Relaxed structures from a DFT study of Mn on Pt's site at the 1/2⟨110⟩ 60° dislocation in Pt (Fm-3m)

They can include metastable forms and reference structures, such as a clean host or a free molecule. Learned potentials proposed many of the starting structures, and made any amorphous part.

The defect in the dipole's cell (MnPt629, net moment 3.7 μB), relaxed in PBEsol with the first 426 atoms held:
630
Lattice="42.2779 0 -0.6929 1.1936 27.1104 0.6847 0 0 8.3149" pbc="T T T"
Pt 24.826 0.915 -0.37
Pt 19.886 1.14 -0.294
Pt 26.504 3.087 -0.287
Pt 14.929 1.365 -0.198
Pt 28.166 5.28 -0.194
Pt 23.306 5.441 -0.23
Pt 25.012 7.633 -0.173
Pt 39.349 7.726 -0.17
Pt 31.406 2.979 -0.138
Pt 41.211 3.319 -0.053
Pt 33.006 5.25 -0.098
Pt 37.839 5.403 -0.083
Pt 29.799 7.508 -0.136
Pt 34.577 7.553 -0.115
Pt 26.667 9.852 -0.117
Pt 36.293 3.096 -0.031
Pt 23.578 12.271 -0.046
Pt 20.491 14.74 0.061
Pt 22.11 16.962 0.119
Pt 6.497 8.136 0.16
Pt 23.827 19.183 0.162
Pt 19.104 19.406 0.208
Pt 20.867 21.591 0.25
Pt 3.283 10.302 0.276
Pt 22.611 23.738 0.27
Pt 24.325 25.874 0.278
Pt 1.832 7.935 0.397
Pt 19.376 26.111 0.375
Pt 3.902 3.552 0.641
Pt 0.425 5.613 0.55
Pt 2.385 1.282 0.67
Pt 5.384 5.79 0.67
Pt 7.409 1.505 0.841
Pt 27.291 0.828 1.023
Pt 22.359 1.022 1.047
Pt 17.409 1.259 1.143
Pt 24.053 3.176 1.091
Pt 12.444 1.446 1.191
Pt 28.954 3.017 1.151
Pt 19.124 3.394 1.151
Pt 9.064 3.68 1.159
Pt 30.59 5.237 1.244
Pt 25.738 5.352 1.16
Pt 20.866 5.542 1.173
Pt 15.929 5.752 1.247
Pt 27.405 7.556 1.227
Pt 22.625 7.728 1.214
Pt 41.734 7.829 1.162
Pt 33.849 3.011 1.324
Pt 14.135 3.605 1.255
Pt 35.419 5.313 1.308
Pt 40.266 5.507 1.277
Pt 10.762 5.854 1.346
Pt 32.19 7.507 1.269
Pt 36.963 7.631 1.253
Pt 17.899 7.949 1.26
Pt 13.284 8.148 1.343
Pt 24.306 9.941 1.27
Pt 19.616 10.17 1.302
Pt 25.925 12.167 1.324
Pt 42.171 1.156 1.377
Pt 38.747 3.204 1.353
Pt 8.763 8.133 1.436
Pt 14.958 10.408 1.369
Pt 21.236 12.392 1.36
Pt 16.558 12.638 1.411
Pt 22.828 14.614 1.423
Pt 2.049 26.11 1.411
Pt 7.009 26.345 1.436
Pt 10.299 10.499 1.458
Pt 11.866 12.784 1.473
Pt 18.149 14.861 1.467
Pt 13.451 15.044 1.499
Pt 8.742 15.061 1.545
Pt 19.773 17.083 1.526
Pt 15.062 17.283 1.539
Pt 10.327 17.362 1.539
Pt 7.154 19.589 1.536
Pt 3.893 21.74 1.505
Pt 8.726 21.892 1.52
Pt 5.439 24.047 1.453
Pt 5.625 10.413 1.583
Pt 7.17 12.741 1.56
Pt 4.032 14.919 1.631
Pt 5.595 17.263 1.58
Pt 21.477 19.298 1.577
Pt 16.719 19.502 1.596
Pt 11.931 19.631 1.558
Pt 23.322 21.483 1.603
Pt 13.566 21.857 1.617
Pt 25.098 23.625 1.606
Pt 10.327 24.161 1.561
Pt 4.186 8.041 1.68
Pt 0.937 10.184 1.742
Pt 2.468 12.557 1.679
Pt 18.426 21.693 1.653
Pt 20.14 23.853 1.695
Pt 15.229 24.049 1.711
Pt 21.849 25.993 1.715
Pt 11.971 26.372 1.709
Pt 16.908 26.219 1.792
Pt 2.878 5.714 1.933
Pt 1.406 3.435 2.005
Pt 4.893 1.414 2.082
Pt 6.46 3.672 2.175
Pt 24.826 0.915 2.402
Pt 19.886 1.14 2.478
Pt 9.943 1.492 2.474
Pt 26.504 3.087 2.484
Pt 21.594 3.28 2.498
Pt 23.306 5.441 2.541
Pt 14.929 1.365 2.573
Pt 31.406 2.979 2.634
Pt 16.637 3.508 2.587
Pt 28.166 5.28 2.577
Pt 18.411 5.65 2.59
Pt 8.079 5.824 2.644
Pt 29.799 7.508 2.636
Pt 25.012 7.633 2.599
Pt 39.349 7.726 2.602
Pt 20.252 7.835 2.617
Pt 36.293 3.096 2.741
Pt 41.211 3.319 2.719
Pt 11.615 3.668 2.662
Pt 33.006 5.25 2.674
Pt 37.839 5.403 2.688
Pt 13.394 5.828 2.683
Pt 34.577 7.553 2.657
Pt 15.576 8.061 2.684
Pt 26.667 9.852 2.654
Pt 21.955 10.049 2.667
Pt 17.285 10.295 2.717
Pt 23.578 12.271 2.726
Pt 11.017 8.177 2.773
Pt 12.629 10.482 2.798
Pt 18.898 12.518 2.77
Pt 14.214 12.732 2.826
Pt 20.491 14.74 2.833
Pt 2.986 23.939 2.84
Pt 4.534 26.236 2.789
Pt 6.497 8.136 2.932
Pt 7.97 10.47 2.898
Pt 9.519 12.784 2.899
Pt 15.803 14.967 2.87
Pt 11.096 15.078 2.904
Pt 22.11 16.962 2.891
Pt 17.423 17.193 2.923
Pt 7.96 17.331 2.938
Pt 12.695 17.344 2.923
Pt 23.827 19.183 2.934
Pt 4.767 19.512 2.939
Pt 9.541 19.634 2.925
Pt 6.312 21.83 2.886
Pt 11.142 21.902 2.95
Pt 7.883 24.131 2.87
Pt 9.486 26.403 2.935
Pt 3.283 10.302 3.048
Pt 4.817 12.664 3.001
Pt 6.387 15.004 2.968
Pt 19.104 19.406 2.98
Pt 14.325 19.58 2.967
Pt 20.867 21.591 3.021
Pt 15.994 21.783 3.035
Pt 22.611 23.738 3.042
Pt 12.779 24.121 3.044
Pt 24.325 25.874 3.05
Pt 17.681 23.958 3.103
Pt 19.376 26.111 3.147
Pt 1.832 7.935 3.169
Pt 14.443 26.308 3.173
Pt 0.425 5.613 3.322
Pt 2.385 1.282 3.441
Pt 3.902 3.552 3.412
Pt 5.385 5.79 3.442
Pt 7.409 1.505 3.613
Pt 27.291 0.828 3.794
Pt 22.359 1.022 3.818
Pt 17.409 1.259 3.915
Pt 28.954 3.017 3.923
Pt 24.053 3.176 3.863
Pt 19.124 3.394 3.923
Pt 9.064 3.68 3.931
Pt 25.738 5.352 3.931
Pt 20.866 5.543 3.944
Pt 41.734 7.829 3.933
Pt 12.444 1.446 3.963
Pt 14.135 3.605 4.027
Pt 30.59 5.237 4.016
Pt 40.266 5.507 4.048
Pt 15.929 5.752 4.018
Pt 32.19 7.507 4.04
Pt 27.405 7.556 3.998
Pt 36.963 7.631 4.025
Pt 22.625 7.728 3.986
Pt 17.9 7.949 4.032
Pt 24.306 9.941 4.042
Pt 42.171 1.156 4.149
Pt 33.849 3.011 4.096
Pt 38.747 3.204 4.125
Pt 35.419 5.313 4.079
Pt 10.763 5.854 4.118
Pt 13.284 8.148 4.114
Pt 19.616 10.17 4.074
Pt 14.958 10.408 4.14
Pt 25.925 12.167 4.095
Pt 21.236 12.392 4.132
Pt 8.763 8.133 4.208
Pt 10.299 10.499 4.23
Pt 16.558 12.638 4.183
Pt 11.866 12.784 4.245
Pt 22.828 14.614 4.195
Pt 18.149 14.861 4.239
Pt 5.439 24.047 4.225
Pt 2.049 26.11 4.182
Pt 7.009 26.345 4.208
Pt 7.17 12.741 4.331
Pt 13.451 15.044 4.271
Pt 8.742 15.061 4.316
Pt 19.773 17.083 4.298
Pt 15.062 17.283 4.311
Pt 10.327 17.362 4.311
Pt 21.477 19.298 4.349
Pt 7.153 19.589 4.308
Pt 11.931 19.631 4.33
Pt 3.893 21.74 4.277
Pt 8.726 21.892 4.292
Pt 10.327 24.161 4.332
Pt 5.625 10.413 4.355
Pt 2.468 12.557 4.45
Pt 4.032 14.919 4.403
Pt 5.595 17.263 4.352
Pt 16.719 19.502 4.367
Pt 23.322 21.483 4.375
Pt 18.426 21.693 4.425
Pt 13.566 21.857 4.389
Pt 25.097 23.625 4.377
Pt 4.186 8.041 4.452
Pt 0.937 10.184 4.514
Pt 20.14 23.853 4.467
Pt 15.229 24.049 4.482
Pt 21.849 25.992 4.487
Pt 11.971 26.372 4.48
Pt 16.908 26.219 4.564
Pt 2.878 5.714 4.705
Pt 1.406 3.435 4.777
Pt 4.894 1.414 4.854
Pt 6.46 3.672 4.947
Pt 24.826 0.915 5.174
Pt 19.886 1.14 5.25
Pt 9.943 1.492 5.246
Pt 14.929 1.365 5.345
Pt 26.504 3.087 5.256
Pt 21.594 3.28 5.27
Pt 28.166 5.28 5.349
Pt 23.306 5.441 5.313
Pt 31.406 2.979 5.406
Pt 16.638 3.508 5.359
Pt 11.615 3.668 5.433
Pt 33.006 5.25 5.445
Pt 18.412 5.65 5.362
Pt 8.079 5.824 5.416
Pt 29.799 7.508 5.408
Pt 25.012 7.633 5.37
Pt 34.577 7.553 5.428
Pt 39.349 7.726 5.373
Pt 20.252 7.835 5.389
Pt 26.667 9.852 5.426
Pt 21.955 10.049 5.439
Pt 36.293 3.096 5.513
Pt 41.211 3.319 5.491
Pt 37.839 5.403 5.46
Pt 13.394 5.828 5.455
Pt 15.576 8.061 5.456
Pt 11.017 8.177 5.545
Pt 17.285 10.295 5.489
Pt 23.578 12.271 5.498
Pt 18.898 12.518 5.542
Pt 12.629 10.482 5.569
Pt 14.214 12.732 5.597
Pt 20.491 14.74 5.604
Pt 15.803 14.967 5.641
Pt 2.986 23.939 5.612
Pt 7.883 24.131 5.642
Pt 4.534 26.236 5.56
Pt 6.497 8.136 5.703
Pt 7.97 10.47 5.67
Pt 9.519 12.784 5.67
Pt 6.387 15.004 5.739
Pt 11.096 15.078 5.675
Pt 22.11 16.962 5.663
Pt 17.423 17.193 5.695
Pt 7.96 17.331 5.71
Pt 12.695 17.344 5.695
Pt 23.827 19.183 5.705
Pt 4.767 19.512 5.711
Pt 9.541 19.634 5.697
Pt 14.325 19.58 5.739
Pt 6.312 21.83 5.658
Pt 11.142 21.902 5.722
Pt 9.486 26.403 5.706
Pt 3.283 10.302 5.819
Pt 4.817 12.664 5.772
Pt 19.104 19.406 5.751
Pt 20.867 21.591 5.793
Pt 15.994 21.783 5.807
Pt 22.61 23.738 5.813
Pt 12.779 24.121 5.815
Pt 24.325 25.874 5.822
Pt 1.832 7.935 5.94
Pt 17.68 23.958 5.875
Pt 19.376 26.111 5.919
Pt 14.443 26.308 5.944
Pt 0.425 5.613 6.093
Pt 2.385 1.282 6.213
Pt 3.902 3.552 6.184
Pt 5.385 5.79 6.213
Pt 7.409 1.505 6.384
Pt 27.291 0.828 6.566
Pt 22.359 1.022 6.59
Pt 24.053 3.176 6.634
Pt 17.409 1.259 6.687
Pt 12.444 1.446 6.735
Pt 28.954 3.017 6.695
Pt 19.124 3.394 6.695
Pt 9.064 3.68 6.702
Pt 25.738 5.352 6.703
Pt 20.866 5.543 6.716
Pt 41.734 7.829 6.705
Pt 14.135 3.605 6.798
Pt 30.59 5.237 6.788
Pt 40.266 5.507 6.82
Pt 15.929 5.752 6.79
Pt 32.19 7.507 6.812
Pt 27.405 7.556 6.77
Pt 36.963 7.631 6.797
Pt 22.625 7.728 6.758
Pt 17.9 7.949 6.803
Pt 24.306 9.941 6.814
Pt 19.616 10.17 6.846
Pt 42.171 1.156 6.921
Pt 33.849 3.011 6.867
Pt 38.747 3.204 6.897
Pt 35.419 5.313 6.851
Pt 10.762 5.854 6.889
Pt 13.284 8.148 6.886
Pt 14.958 10.408 6.912
Pt 25.925 12.167 6.867
Pt 21.236 12.392 6.904
Pt 8.763 8.133 6.98
Pt 10.299 10.499 7.002
Pt 16.558 12.638 6.954
Pt 11.866 12.784 7.017
Pt 22.828 14.614 6.966
Pt 18.149 14.861 7.011
Pt 13.451 15.044 7.042
Pt 3.893 21.74 7.048
Pt 5.439 24.047 6.996
Pt 2.049 26.11 6.954
Pt 7.009 26.345 6.979
Pt 5.625 10.413 7.126
Pt 7.17 12.741 7.103
Pt 8.742 15.061 7.088
Pt 19.773 17.083 7.07
Pt 5.595 17.263 7.123
Pt 15.062 17.283 7.083
Pt 10.327 17.362 7.083
Pt 21.477 19.298 7.12
Pt 16.719 19.502 7.139
Pt 7.153 19.589 7.08
Pt 11.931 19.631 7.101
Pt 23.322 21.483 7.147
Pt 8.726 21.892 7.063
Pt 25.097 23.625 7.149
Pt 10.327 24.161 7.104
Pt 4.186 8.041 7.224
Pt 2.468 12.557 7.222
Pt 4.032 14.919 7.174
Pt 18.426 21.693 7.196
Pt 13.566 21.857 7.16
Pt 20.14 23.853 7.239
Pt 0.937 10.184 7.286
Pt 15.229 24.049 7.254
Pt 21.849 25.992 7.259
Pt 16.908 26.219 7.336
Pt 11.971 26.372 7.252
Pt 1.406 3.435 7.549
Pt 2.878 5.714 7.477
Pt 4.893 1.414 7.625
Pt 6.46 3.672 7.718
Pt 9.943 1.492 8.018
Pt 21.594 3.28 8.042
Pt 16.637 3.508 8.131
Pt 18.411 5.65 8.134
Pt 11.615 3.668 8.205
Pt 8.079 5.824 8.187
Pt 13.393 5.828 8.227
Pt 20.252 7.835 8.16
Pt 15.576 8.061 8.227
Pt 21.955 10.049 8.211
Pt 11.017 8.177 8.317
Pt 17.285 10.295 8.261
Pt 12.629 10.482 8.341
Pt 18.898 12.518 8.314
Pt 4.533 26.236 8.332
Pt 7.97 10.47 8.442
Pt 14.214 12.732 8.369
Pt 9.519 12.784 8.442
Pt 15.803 14.967 8.413
Pt 11.096 15.078 8.447
Pt 6.312 21.83 8.429
Pt 2.986 23.939 8.384
Pt 7.883 24.131 8.414
Pt 4.817 12.664 8.544
Pt 6.387 15.004 8.511
Pt 17.423 17.193 8.467
Pt 7.96 17.331 8.482
Pt 12.695 17.344 8.467
Pt 4.767 19.512 8.483
Pt 9.541 19.634 8.468
Pt 14.325 19.58 8.511
Pt 11.142 21.902 8.493
Pt 9.485 26.403 8.478
Pt 15.994 21.783 8.578
Pt 17.68 23.958 8.647
Pt 12.779 24.121 8.587
Pt 14.443 26.308 8.716
Pt 29.762 0.767 -0.287
Pt 40.86 10.075 -0.264
Pt 42.398 12.443 -0.334
Pt 39.257 14.592 -0.256
Pt 36.134 9.884 -0.16
Pt 37.696 12.231 -0.211
Pt 31.404 9.778 -0.117
Pt 28.277 12.093 -0.076
Pt 32.989 12.085 -0.123
Pt 29.863 14.353 -0.05
Pt 34.559 14.425 -0.139
Pt 34.725 0.796 -0.013
Pt 39.684 1.032 0.013
Pt 25.169 14.497 0.011
Pt 31.433 16.642 -0.036
Pt 32.985 19.003 -0.024
Pt 26.77 16.728 0.054
Pt 28.447 18.988 0.08
Pt 30.992 21.279 0.08
Pt 25.81 21.382 0.176
Pt 27.603 23.53 0.17
Pt 29.292 25.69 0.234
Pt 32.673 23.465 0.264
Pt 34.325 25.636 0.578
Pt 36.327 21.352 0.73
Pt 37.825 23.585 0.783
Pt 42.796 23.822 0.782
Pt 39.346 25.858 0.755
Pt 41.301 21.527 0.872
Pt 39.889 19.208 1.018
Pt 40.048 12.331 1.116
Pt 41.605 14.704 1.063
Pt 38.433 16.851 1.141
Pt 38.498 9.968 1.181
Pt 35.342 12.145 1.224
Pt 36.911 14.476 1.197
Pt 35.237 18.998 1.222
Pt 32.249 0.739 1.259
Pt 29.035 9.793 1.271
Pt 33.77 9.814 1.255
Pt 30.634 12.061 1.29
Pt 32.211 14.36 1.296
Pt 33.757 16.677 1.299
Pt 37.201 0.906 1.406
Pt 27.514 14.404 1.368
Pt 29.098 16.655 1.397
Pt 30.707 18.959 1.432
Pt 24.441 16.839 1.476
Pt 26.155 19.073 1.513
Pt 28.352 21.308 1.512
Pt 33.653 21.308 1.539
Pt 30.125 23.469 1.536
Pt 2.38 19.419 1.588
Pt 26.806 25.769 1.622
Pt 0.868 17.071 1.683
Pt 31.791 25.651 1.721
Pt 35.271 23.47 2.012
Pt 36.842 25.727 2.113
Pt 41.838 25.985 2.125
Pt 40.322 23.703 2.192
Pt 42.276 19.315 2.333
Pt 38.846 21.421 2.259
Pt 42.397 12.443 2.437
Pt 40.786 16.961 2.446
Pt 29.762 0.768 2.485
Pt 40.859 10.074 2.508
Pt 39.257 14.588 2.514
Pt 37.529 19.099 2.509
Pt 36.133 9.878 2.613
Pt 32.988 12.084 2.649
Pt 37.699 12.212 2.563
Pt 34.559 14.405 2.636
Pt 36.098 16.732 2.614
Pt 31.404 9.779 2.654
Pt 28.279 12.093 2.695
Pt 29.862 14.354 2.722
Pt 31.427 16.642 2.738
Pt 34.725 0.797 2.759
Pt 39.684 1.031 2.784
Pt 25.169 14.496 2.783
Pt 26.769 16.726 2.826
Pt 32.985 19.001 2.752
Pt 28.444 18.99 2.859
Pt 30.985 21.282 2.851
Pt 25.809 21.382 2.948
Pt 1.465 21.638 2.915
Pt 27.603 23.529 2.941
Pt 3.229 17.174 3.009
Pt 32.675 23.463 3.032
Pt 29.291 25.691 3.005
Pt 1.678 14.815 3.077
Pt 34.327 25.638 3.35
Pt 36.337 21.345 3.506
Pt 39.348 25.858 3.527
Pt 41.303 21.528 3.644
Pt 37.829 23.585 3.555
Pt 42.796 23.822 3.555
Pt 41.605 14.704 3.833
Pt 39.898 19.208 3.785
Pt 40.049 12.33 3.888
Pt 38.437 16.845 3.919
Pt 32.25 0.738 4.031
Pt 29.035 9.793 4.042
Pt 33.77 9.814 4.027
Pt 38.498 9.968 3.955
Pt 35.342 12.143 3.999
Pt 36.911 14.476 3.963
Pt 30.634 12.062 4.062
Pt 27.514 14.404 4.14
Pt 32.211 14.361 4.069
Pt 33.755 16.682 4.071
Pt 35.229 19.008 4.069
Pt 37.199 0.906 4.178
Pt 29.101 16.656 4.172
Pt 24.442 16.838 4.248
Pt 30.725 18.96 4.195
Pt 26.154 19.073 4.282
Pt 28.348 21.31 4.286
Pt 33.65 21.311 4.311
Pt 30.126 23.471 4.307
Pt 2.38 19.418 4.36
Pt 26.806 25.769 4.393
Pt 0.866 17.071 4.454
Pt 31.791 25.652 4.49
Pt 35.276 23.465 4.785
Pt 36.842 25.725 4.885
Pt 41.839 25.984 4.896
Pt 38.831 21.417 5.033
Pt 40.316 23.699 4.964
Pt 42.271 19.315 5.107
Pt 42.398 12.443 5.209
Pt 40.788 16.963 5.219
Pt 29.762 0.767 5.257
Pt 40.86 10.075 5.28
Pt 37.696 12.23 5.336
Pt 39.257 14.59 5.285
Pt 37.525 19.1 5.292
Pt 31.404 9.778 5.426
Pt 36.134 9.883 5.386
Pt 32.988 12.086 5.421
Pt 34.559 14.423 5.409
Pt 36.091 16.768 5.397
Pt 34.726 0.796 5.531
Pt 28.277 12.093 5.466
Pt 29.863 14.353 5.493
Pt 31.437 16.644 5.512
Pt 39.682 1.03 5.556
Pt 25.17 14.497 5.554
Pt 26.771 16.728 5.598
Pt 28.449 18.989 5.627
Pt 33.016 19.015 5.565
Pt 30.975 21.282 5.622
Pt 25.808 21.383 5.719
Pt 1.463 21.637 5.688
Pt 27.603 23.53 5.713
Pt 1.677 14.815 5.848
Pt 3.229 17.174 5.781
Pt 32.675 23.465 5.802
Pt 29.292 25.69 5.777
Pt 34.327 25.635 6.122
Pt 36.282 21.3 6.277
Pt 37.821 23.58 6.331
Pt 42.795 23.822 6.326
Pt 39.347 25.858 6.298
Pt 41.296 21.527 6.414
Pt 41.605 14.705 6.606
Pt 39.885 19.209 6.563
Pt 38.498 9.973 6.726
Pt 40.049 12.333 6.659
Pt 36.908 14.502 6.737
Pt 38.443 16.849 6.689
Pt 32.249 0.738 6.802
Pt 29.035 9.793 6.814
Pt 33.77 9.815 6.798
Pt 30.631 12.057 6.834
Pt 35.341 12.153 6.77
Pt 32.208 14.354 6.839
Pt 33.77 16.711 6.843
Mn 35.24 18.992 6.805
Pt 37.199 0.905 6.95
Pt 27.514 14.404 6.912
Pt 29.102 16.656 6.941
Pt 24.442 16.838 7.02
Pt 30.723 18.958 6.963
Pt 26.153 19.073 7.054
Pt 2.379 19.418 7.132
Pt 28.35 21.309 7.057
Pt 33.624 21.292 7.078
Pt 30.126 23.469 7.08
Pt 0.867 17.071 7.226
Pt 26.806 25.769 7.165
Pt 31.791 25.65 7.262
Pt 35.264 23.457 7.55
Pt 40.319 23.702 7.735
Pt 36.837 25.723 7.656
Pt 41.839 25.985 7.668
Pt 38.837 21.422 7.802
Pt 42.269 19.316 7.877
Pt 40.789 16.963 7.992
Pt 37.494 19.112 8.018
Pt 36.095 16.766 8.143
Pt 1.462 21.637 8.458
Pt 1.678 14.815 8.62
Pt 3.229 17.174 8.553
